At the HSE level, a gallium-vacancy complex in diamond cubic silicon (space group Fd-3m) (spin state with total moment 0 μB for defect charge +1 and 1 μB for defect charge 0) (remark: such barriers missed their lab check, and real ones can be far lower) shows a Marcus capture barrier (electron capture at charge +1) of 0.80 eV, a classical capture barrier from the configuration-coordinate curves (hole capture at charge 0) of 0.03 eV and a Marcus capture barrier (hole capture at charge 0) of 0.01 eV.